Crystal & Space group & System & Theory & Remark & Result & observed \\
\hline
HgPd5 & C2/m & - & LDA & - & energy of formation -0.10 eV per atom & - \\
cubic LaAlO3 & Pm-3m & - & the study of doping limits (r2SCAN, against HSE06's band edges) & - & n-type doping limit below the conduction-band bottom -0.16 eV; p-type doping limit above the valence-band top 0.96 eV & - \\
Al8Zr23 & P4/mmm & NM calculation & r2SCAN & - & energy of formation -0.25 eV per atom & - \\
Os2SnSi3 & C2221 & (110) surface & r2SCAN & may be polar & surface energy 1.30 J/m² & - \\
Ru8Ba7O32 & P1 & - & r2SCAN & - & elongation of the equilibrium shape 1.33; flatness of the equilibrium shape 1.18; share of the equilibrium shape on its main form of face 25 %; mean surface energy of the equilibrium shape 0.29 J/m²; formation energy of a 5 nm particle -1.636 eV per atom; sphericity of the equilibrium shape 0.88 & - \\
Ti2ZrN3 & Fddd & - & r2SCAN & - & net moment 0.00 μB per atom & - \\
Ga23Ge2As11P12 & P3m1 & no spin & HSE06 & - & calculated band gap 0.33 eV & - \\
NaCl-type MnTe & - & - & r2SCAN+rVV10 & - & density-of-states mass of the electrons 0.67 mₑ; density-of-states mass of the holes 0.70 mₑ; electrons' least distance to the next band, among the states near their edge 0.42 eV; electron mass in the lightest direction 0.29 mₑ; electron mass in the heaviest direction 0.29 mₑ; distance from the electrons' edge to the other spin's 0.00 eV & - \\
Fe & Im-3m & NM calculation & r2SCAN+rVV10 & - & energy of formation 1.03 eV per atom & - \\
WMgCaBaO6 & P1 & - & r2SCAN & - & density 6.38 g/cm³; cohesive energy 6.04 eV/atom & - \\
Pt3Fe26 & I4/mmm & - & r2SCAN & - & density 9.59 g/cm³; energy above competing phases 76 meV/atom; cohesive energy 4.80 eV/atom; states at Fermi level 0.72 per eV per atom & - \\
AlLi3As2 & Cmce & - & r2SCAN & - & density 3.05 g/cm³; energy above competing phases -71 meV/atom; cohesive energy 3.17 eV/atom & AlLi3As2 (orthorhombic CaF2 superstructure, Ibca): density = 2.99 g/cm³ (pycnometry) \\
Co3Hf & Pm-3m & - & r2SCAN & - & volume 12.7 Å³ per atom & - \\
FeCoPd & P4mm & interstitial H & r2SCAN & - & binding energy of one added H atom -0.07 eV; volume that one added H atom takes up 2.3 Å³; change of the cell's net moment with one H atom added -0.18 μB; net moment lost on adding one H atom 0.18 μB & - \\
Pd4IrCo4 & Cmcm & - & r2SCAN & - & net moment 1.18 μB per atom & - \\
CuGaGe2N4 & I-4 & - & r2SCAN & - & electronic permittivity by r2SCAN 6.89 & - \\
Mg6Pd & Cmcm & interstitial H & r2SCAN & in a cell of 14 atoms & binding energy of one added H atom 0.03 eV; volume that one added H atom takes up 2.4 Å³ & - \\
RbZr10O4N8 & P21/m & - & r2SCAN & - & elongation of the equilibrium shape 1.01; flatness of the equilibrium shape 4.86; share of the equilibrium shape on its main form of face 72 %; mean surface energy of the equilibrium shape 0.69 J/m²; formation energy of a 5 nm particle -2.191 eV per atom; sphericity of the equilibrium shape 0.61 & - \\
TaAu2CuTe4 & Pma2 & - & r2SCAN+rVV10 & - & calculated band gap 1.18 eV & - \\
Co5Pt4 & I4/mmm & - & r2SCAN & - & largest atomic moment 2.17 μB; magnetisation 1.15 T; size of the spin polarisation at Fermi level 69 %; lead of parallel spins over the best other order 96 meV per magnetic atom & - \\
Sn5O6 & C2/c & - & HSE06 & - & calculated least direct gap 2.24 eV & - \\
MgAl3PTe4 & P1 & - & r2SCAN & - & shear modulus 22 GPa; Young's modulus 56 GPa & - \\
V7ZnO17 & P-1 & - & r2SCAN+U & the magnetic order is undecided & largest atomic moment 0.70 μB; magnetisation 0.10 T; lead of parallel spins over the best other order 0.0 meV per magnetic atom & - \\
Mn4Co16Ag14TeO42 & P3 & - & r2SCAN+U+rVV10 & - & energy of formation -1.02 eV per atom & - \\
UPbO4 & Pbcm & - & r2SCAN & - & shear modulus 34 GPa; Young's modulus 90 GPa & - \\
TcMoCsO7 (010) & Pma2 & - & r2SCAN+U+rVV10 & - & ionization potential 7.63 eV & - \\
clinopyroxene MgGeO3 & C2/c & - & r2SCAN+rVV10, without spin-orbit coupling, over all directions & - & mean electron mass 0.39 electron masses & - \\
srilankite Ti2ZrO6 & - & - & r2SCAN & - & density 4.95 g/cm³; energy above competing phases -1 meV/atom; cohesive energy 7.02 eV/atom & density = 4.77 g/cm³ (srilankite) \\
V5Zn6Li6SbO24 & P1 & - & PBEsol & - & shear modulus 22 GPa; Young's modulus 59 GPa & - \\
TiPbO4 & P2/c & - & HSE06 & - & calculated least direct gap 3.34 eV; calculated band gap with spin-orbit coupling 3.06 eV & - \\
Ti3S7 & P-3 & - & r2SCAN+rVV10 & - & largest atomic moment 0.23 μB; magnetisation 0.00 T; size of the spin polarisation at Fermi level 0.00 %; lead of parallel spins over the best other order -5.7 meV per magnetic atom & - \\
TiZnCu2O4 & P2/m & - & r2SCAN & - & volume 11.4 Å³ per atom & - \\